Y₃Ni₂ZnAl₃ (P6̄2m, No. 189) was studied in SevenNet-0 (machine-learned potential), where its second-order elastic constant C44 equals 29.79 GPa, its ν_VRH equals 0.372, its longitudinal wave velocity of the polycrystalline aggregate equals 4.670 km s⁻¹, its v_t (polycrystal) equals 2.107 km s⁻¹ and its θ_D from the mean sound velocity equals 265.0 K. Within MACE-MPA-0 (machine-learned potential), IrCo₂ (Fd3̄m, No. 227) is found to have a volume per atom of 12 Å3/atom. Within HLE17, Mg₃La₂LuN₃O₃ (C2/m, No. 12) is found to have a m_e* of 0.80 m0. Within PBEsol, Ag₂MgSiS₂Se₂ (C2, No. 5) (remark: doubtful) is found to have a m_h* (harmonic average over directions) of 0.900 m0. Within LDA, Hf₄Ni₃Au (Pm, No. 6) is found to have an electronic density of states near the Fermi level (within about 0.2 eV) of 0.692 states/eV per atom. Y5Ga3N8 (C222) was studied in HSE06, where its calculated E_g^dir equals 2.186 eV, its m_h* (harmonic average over directions) equals 0.454 m0 and its median photon energy hν for optical transitions equals 6.501 eV. Within PET-OMat-S+D3(BJ) (machine-learned potential), Cd₅Be₂S₆Se (R3m, No. 160) is found to have a lowest zone-centre optic mode frequency (negative when imaginary) of 23.13 cm⁻¹. Ti₂N₂O (P3̄m1, No. 164) was studied in r²SCAN+D3(BJ), where its calculated energy gap equals 0.5 eV.